Computed values

rev-vdW-DF2 on r2SCAN+rVV10 geometries predicts that one Nb atom on free-standing monolayer 1H-MoSe2 with one Mo vacancy (remark: the same calculation in r2SCAN+rVV10 missed its lab check) has an E_b at the lowest-energy site, relative to the free atom (positive = bound) of 13.53 eV and an energy of the most strongly bound site measured from the adatom state on the pristine sheet of -11.07 eV.
RPBE on r2SCAN+rVV10 geometries predicts that single Mg atom on freestanding 1T-SnS2 monolayer with two S vacancies at nearest sites on opposite faces (remark: the same calculation in r2SCAN+rVV10 missed its lab check) has an E_b at the lowest-energy site, relative to the free atom (positive = bound) of 3.35 eV and an energy of the most strongly bound site measured from the adatom state on the pristine sheet of -1.61 eV.
RPBE on r2SCAN+rVV10 geometries predicts that individual Sn atom on a free-standing 1H-WSe2 monolayer in which O occupies one Se site of the upper Se plane (remark: the same calculation in r2SCAN+rVV10 missed its lab check) has an E_b at the lowest-energy site, relative to the free atom (positive = bound) of 0.39 eV, a penetration transition-state energy vs. free atom of 4.83 eV, an energy of the most strongly bound site measured from the adatom state on the pristine sheet of 0.07 eV and an energy difference between the penetration transition state and an adatom on the pristine sheet, positive if the transition state is higher of 5.29 eV.
r2SCAN+rVV10 predicts that a single Mg adatom on free-standing monolayer h-BN with an H-terminated six-atom ring vacancy (6 rim atoms, one H each) (remark: this method missed its lab check) has an E_b at the lowest-energy site, relative to the free atom (positive = bound) of 0.16 eV, a penetration transition-state energy vs. free atom of 1.74 eV, an energy at the most stable site relative to bulk Mg of 1.65 eV, a relative energy of the pass-through transition state (zero: Mg atom in its bulk) of 3.55 eV, an energy of the most strongly bound site measured from the adatom state on the pristine sheet of -0.02 eV and an energy difference between the penetration transition state and an adatom on the pristine sheet, positive if the transition state is higher of 1.88 eV.
RPBE on r2SCAN+rVV10 geometries predicts that one Mn atom on free-standing single-layer 1T-PtSe2 with one Pt atom removed (remark: the same calculation in r2SCAN+rVV10 missed its lab check; may not be converged; the atom pulls one of the sheet's from its place; a much deeper state that heals the lattice may be missing) has an E_b at the lowest-energy site, relative to the free atom (positive = bound) of 6.44 eV and an energy of the most strongly bound site measured from the adatom state on the pristine sheet of -5.02 eV.
r2SCAN+rVV10 predicts that single Pt atom on freestanding monolayer 1H-MoSe2 with one Mo and its six coordinating Se atoms removed (remark: this method missed its lab check; the empty opening is metastable) has an E_b at the lowest-energy site, relative to the free atom (positive = bound) of 7.22 eV, an energy at the most stable site relative to bulk Pt of -1.11 eV and an energy of the most strongly bound site measured from the adatom state on the pristine sheet of -4.24 eV.
RPBE on r2SCAN+rVV10 geometries predicts that one Nb atom on a free-standing pristine PtSe2 monolayer with the octahedral 1T structure (remark: the same calculation in r2SCAN+rVV10 missed its lab check) has an E_b at the lowest-energy site, relative to the free atom (positive = bound) of 5.50 eV.
RPBE on r2SCAN+rVV10 geometries predicts that one Rh atom on free-standing monolayer 1H-MoS2 with two neighbouring empty S columns (remark: the same calculation in r2SCAN+rVV10 missed its lab check) has an E_b at the lowest-energy site, relative to the free atom (positive = bound) of 4.11 eV, a penetration transition-state energy vs. free atom of -2.23 eV, an energy of the most strongly bound site measured from the adatom state on the pristine sheet of -1.76 eV and an energy difference between the penetration transition state and an adatom on the pristine sheet, positive if the transition state is higher of 0.12 eV.
r2SCAN+rVV10 predicts that one Cr atom on free-standing pristine graphene, at 4% biaxial tension (remark: this method missed its lab check) has an E_b at the lowest-energy site, relative to the free atom (positive = bound) of 0.60 eV, a penetration transition-state energy vs. free atom of 5.55 eV, an energy at the most stable site relative to bulk Cr of 3.14 eV and a relative energy of the pass-through transition state (zero: Cr atom in its bulk) of 9.29 eV.
HSE06+rVV10 on r2SCAN+rVV10 geometries gives one Sb atom on a free-standing pristine TiS2 monolayer with the octahedral 1T structure (remark: the same calculation in r2SCAN+rVV10 missed its lab check) an E_b at the lowest-energy site, relative to the free atom (positive = bound) of 1.28 eV and a penetration transition-state energy vs. free atom of 1.79 eV.
RPBE on r2SCAN+rVV10 geometries gives one K atom on free-standing monolayer 1T-ZrS2 with one S vacancy in the upper face (remark: the same calculation in r2SCAN+rVV10 missed its lab check) an E_b at the lowest-energy site, relative to the free atom (positive = bound) of 2.41 eV, a penetration transition-state energy vs. free atom of 1.57 eV, an energy of the most strongly bound site measured from the adatom state on the pristine sheet of 0.14 eV and an energy difference between the penetration transition state and an adatom on the pristine sheet, positive if the transition state is higher of 4.11 eV.
RPBE on rescaled r2SCAN geometries predicts that the H-H pair (interstitial H) in Ru (P63/mmc) (96-site supercell) (remark: not checked against measurements) has a binding energy E_b in the most energetically favorable arrangement identified (positive values indicate attraction) of 0.006 eV.
RPBE on r2SCAN+rVV10 geometries predicts that one Bi atom on free-standing monolayer h-BN with a single B vacancy whose 3 rim atoms are replaced by O (remark: the same calculation in r2SCAN+rVV10 missed its lab check) has an E_b at the lowest-energy site, relative to the free atom (positive = bound) of -0.12 eV, a penetration transition-state energy vs. free atom of 5.89 eV, an energy of the most strongly bound site measured from the adatom state on the pristine sheet of 0.00 eV and an energy difference between the penetration transition state and an adatom on the pristine sheet, positive if the transition state is higher of 5.78 eV.
RPBE on r2SCAN+rVV10 geometries predicts that one Mo atom on free-standing pristine monolayer 1H-WSe2 (remark: the same calculation in r2SCAN+rVV10 missed its lab check; a lower state that displaces an atom of the sheet isn't counted) has an E_b at the lowest-energy site, relative to the free atom (positive = bound) of 0.15 eV.
RPBE on r2SCAN+rVV10 geometries gives single Pb atom on freestanding 1T-PtS2 monolayer with two S vacancies at nearest sites on opposite faces (remark: the same calculation in r2SCAN+rVV10 missed its lab check; the empty opening is metastable) an E_b at the lowest-energy site, relative to the free atom (positive = bound) of 3.00 eV and a penetration transition-state energy vs. free atom of -0.72 eV.
rev-vdW-DF2 on r2SCAN+rVV10 geometries gives single Pt atom on freestanding GaSe monolayer with one Se vacancy in the top Se layer (remark: the same calculation in r2SCAN+rVV10 missed its lab check) an E_b at the lowest-energy site, relative to the free atom (positive = bound) of 7.00 eV.